Simulation summary

According to optPBE-vdW, In₃AlGeO₈ in Cm has an electron effective mass m* of 0.25 m0. At the r²SCAN level, trigonal Ti₂C in R3̄m shows an atomic volume of 13 A^3/atom. At the r²SCAN level, Cd3HgTe4 in P-43m shows a frequency of the lowest Γ-point optical mode (negative values denote imaginary frequencies) of 24.13 cm^-1, a lattice thermal conductivity at room temperature, averaged over x, y and z of 1.900 W/(m·K) and an average lattice thermal conductivity of the isotopically pure crystal at room temperature of 1.911 W/(m·K). At the optB88-vdW level, Cu2HgSnSe2Te2 in Fmm2 (-1% uniaxial strain along [010]) shows an atomic volume of 29 A^3/atom. According to SevenNet-0 (machine-learned potential), ordered Ta₀.₂₅Nb₀.₇₅ in P4/nmm has a Hill-averaged shear modulus GH of 7.58 GPa, a Hill-averaged Young's modulus of 22.42 GPa, an elastic modulus C11 of 215.7 GPa, an elastic modulus C12 of 163.7 GPa, an elastic modulus C13 of 163.6 GPa and an elastic modulus C33 of 217.4 GPa. At the r²SCAN level, ordered In₀.₇₅Al₀.₂₅Sb in P4̄m2 shows a unit-cell parameter a of 4.567 Å, a lattice parameter c of 12.91 Å, a calculated density of 5.296 g cm⁻³ and an avg. NN distance rNN of 2.780 Å. At the BEEF-vdW level, PtLa₂Ba in R3m shows an atomic volume of 41 A^3/atom. According to PET-OMat-S (machine-learned potential), Na₂KSb in Fm3̄m has a Hill-averaged shear modulus GH of 11.09 GPa, a Hill-averaged Young's modulus of 27.57 GPa, an elastic modulus C11 of 28.03 GPa, an elastic modulus C12 of 12.80 GPa, an elastic modulus C44 of 14.27 GPa and a ν (Hill average) of 0.243.